Computed values

crystal	space group	system	theory	remark	result
Mg2SeS	P-4m2	-2% uniaxial strain along [100]	DFT (LDA)	-	mean electron mass 0.23 electron masses
CaBi<sub>2</sub>HfO<sub>6</sub>	P-6m2, hexagonal	-	B3PW91	-	calculated band gap 2.23 eV
MnCo<sub>5</sub>Tl<sub>6</sub>	Cmmm, orthorhombic	-	PET-OMat-S (machine-learned potential)	without LO-TO splitting	top optical phonon 183 cm⁻¹
LaRuRhPt<sub>3</sub>	Imma, orthorhombic	-	mBEEF	-	density of states within about 0.4 eV of the Fermi level 0.871 states/eV per atom